| Formula | Symmetry | System | Functional | Remark | Result |
|---|---|---|---|---|---|
| SrCdOTe | Cmcm | - | DFT-PBE | - | mass per unit volume 5.668 g cm⁻³; mean NN distance 2.520 Å; unit-cell edge length a 4.299 Å; cell parameter along the b axis 14.75 Å; unit-cell edge length c 6.349 Å; average Cd-site bond length (2 nearest neighbors) 2.214 Å |
| YSc$_2$GaN$_4$ | R-3m | R-3m site ordering, fraction of unlike pairs = 20% | DFT-PBE | - | formation energy -1.32 eV atom⁻¹ |
| CdZn$_4$SSe$_4$ | R3m | ε_[0001] = -1.5%, uniaxial | Stillinger-Weber (force field) | - | cell volume per atom 23.0 Å^3/atom |
| SnReS4 | P3m1 | at 0.5 GPa | rev-vdW-DF2 | - | mean density of states in a window of roughly ±0.2 eV centred on E$_F$ 0.434 states/eV per atom; DOS spin polarization near E$_F$ 71.70 %; maximum site-projected spin moment 0.769 Bohr magnetons |
| Fe$_3$Co$_2$Ni | P4/mmm | ε_[001] = +1%, uniaxial | DFT-PBE | - | maximum site-projected spin moment 2.710 Bohr magnetons |
| PtNi$_2$Al$_3$ | Fmm2 | ε_[100] = +1.2%, uniaxial | DFT-r2SCAN | - | theoretical bandgap energy 0.00 eV |
| WO3 | P4/nmm | +1.6% biaxial strain in the (001) plane | WC | without LO-TO splitting | highest phonon wavenumber at q = 0 (without LO–TO splitting) 981 cm-1 |
| HfTaTiO$_6$ | Imm2 | - | MACE-MPA-0 (machine-learned potential) | - | formation energy -3.12 eV atom⁻¹ |
| CdZn$_3$Se$_2$Te$_2$ | Pm | at 0.5 GPa | HSE06@PBE | - | theoretical bandgap energy 1.41 eV |
| Ru$_4$Ge$_3$C | R3 | uniaxial strain ∥ [0001]: +1.5%, transverse dimensions constant | revTPSS | - | E$_{strain}$ 3.325 meV atom⁻¹; uniaxial tensile stress (negative in compression) 5.321 GPa |
| ordered Mg$_{0.5}$Zn$_{0.5}$F$_2$ | Cmmm | - | HSE06@PBE | - | theoretical bandgap energy 7.70 eV |
| HgZnSSe | R3m | ε_[0001] = +2%, uniaxial | DFT-PBEsol | - | cell volume per atom 24.1 Å^3/atom |
| Ta3Nb2C5 | C2/m | +1% biaxial strain in the (001) plane | DFT-PBEsol | - | cell volume per atom 11.1 Å^3/atom |
| ordered Si$_{0.5}$Sn$_{0.5}$ | Pmma | -0.75% (001) biaxial strain | PET-MAD-S 1.6 (machine-learned potential) | - | E$_{strain}$ 0.921 meV atom⁻¹; direction-averaged in-plane stress σ$_{ip}$ (positive for tension) -0.734 GPa |
| CdZn$_3$S$_2$Te$_2$ | Cmm2 | +1% (010) biaxial strain | DFT-PBEsol | - | theoretical direct gap E$_g$,dir 0.700 eV |
| ZrNbN$_2$ | P-6m2 | - | DFT-r2SCAN | - | mean density of states in a window of roughly ±0.2 eV centred on E$_F$ 0.376 states/eV per atom; avg. Fermi velocity v$_F$ 4.267 10⁵ m/s |
| WSnC2 | P3m1 | - | DFT-PBEsol | doubtful: it includes the strain energy of another functional's geometry | formation energy 0.84 eV atom⁻¹ |
| Fe$_3$Co$_3$Pt$_2$ | Pmmm | ε_[100] = +2.25%, uniaxial | DFT-PBEsol | - | cell volume per atom 12.1 Å^3/atom |
| ordered Sn$_{0.25}$Ge$_{0.125}$Si$_{0.625}$ | Cmm2 | - | DFT-PBE | - | formation energy 0.11 eV atom⁻¹ |
| K$_2$O$_6$BrCl | Cm | - | PBE0@PBE | - | theoretical direct gap E$_g$,dir 6.116 eV |
| ordered In$_{0.5}$Al$_{0.5}$N | R-3m | - | DFT-PBE | - | cell volume per atom 10.7 Å^3/atom |
| Ta$_2$CP | P6$_3$/mmc | - | PET-OMAD-S (machine-learned potential) | without LO-TO splitting | highest phonon wavenumber at q = 0 (without LO–TO splitting) 638 cm-1 |
| ordered Ga$_{0.5}$Al$_{0.5}$P | P-4m2 | +2.4% (110) biaxial strain | DFT-PBEsol | - | cell volume per atom 20.8 Å^3/atom |
| indium monosulfide | - | 2D slab, cell parameters taken from InSe | DFT-PBEsol | - | valence band maximum below the vacuum level 6.30 eV |
| Gd$_2$InGe$_2$ | P4/mbm | - | PBE+U | - | total magnetic moment per atom 0.00 μB per atom |
| BiAlO3 | R3m | at 2.5 GPa | PET-MAD-S 1.6 (machine-learned potential) | - | cell volume per atom 11.0 Å^3/atom |
| ScNbSe$_6$ | - | 2D slab | DFT-PBEsol | - | formation energy -0.85 eV atom⁻¹ |
| YAlS$_3$ | P6$_3$/mmc | at 2.5 GPa | DFT-r2SCAN | - | mass per unit volume 3.302 g cm⁻³; mean NN distance 2.429 Å; shortest distance between aluminum and a neighbouring atom 2.332 Å |
| ordered Hf$_{0.2}$Zr$_{0.8}$N | R-3m | ε_[0001] = +3%, uniaxial | optB88-vdW | - | cell volume per atom 12.3 Å^3/atom |
| FeZnSSe | Cm | +0.8% (001) biaxial strain | vdW-DF-cx | doubtful | mean density of states in a window of roughly ±0.4 eV centred on E$_F$ 0.719 states/eV per atom |
| W3Mo | P2/m | - | WC | - | theoretical bandgap energy 0.00 eV |
| Cd$_3$HgS$_3$Se | P3m1 | - | SevenNet-0 (machine-learned potential) | without LO-TO splitting | highest phonon wavenumber at q = 0 (without LO–TO splitting) 266 cm-1 |